{"formula": "reaction Ir(hfac)(a) + H(a) → Ir(a) + Hhfac(a) on Ir(111)", "case": "Hhfac: hexafluoroacetylacetone (enol), hfac: hexafluoroacetylacetonate", "xc": "r2SCAN+rVV10//rev-vdW-DF2", "remark": "this method puts whole depositions too far uphill", "reaction energy (each species adsorbed separately) [eV]": 0.20}
{"formula": "adsorbate-free 4H-SiC(11-20)", "case": "etch step SF6(g) → 4 F (each on 1 Si) + SF2 (on 1 C) (SF6 breaking its S-F bond), 1.07 nm² cell", "xc": "rev-vdW-DF2//r2SCAN+rVV10", "remark": "not checked against measurements; its electronic state is in doubt", "reaction energy (from the separated reactants to the product) [eV]": -9.77}